Calculated properties

| Crystal | Case | Functional | Remark | Surface distortion energy [eV] | Deformation energy of the adsorbate [eV] | Interaction energy (E_int) of the distorted fragments, adsorbate and surface [eV] | non-local dispersion part of the adsorption energy [eV] |
|---|---|---|---|---|---|---|---|
| InEt3 adsorbed on bare wurtzite ZnO(10-10) | 0.75 intact molecules per nm² | r2SCAN+rVV10 | partly dissociated, with a bond stretched by over 18%; at best metastable, as a reacted form is lower in r2SCAN+rVV10 | 0.76 | 1.50 | -4.57 | -0.67 |
| InMe3 adsorbed on bare Cu(111) | coverage 1.14 per nm², intact | r2SCAN+rVV10 | at best metastable, as a reacted form is lower in r2SCAN+rVV10 | 0.01 | 0.31 | -1.46 | -0.53 |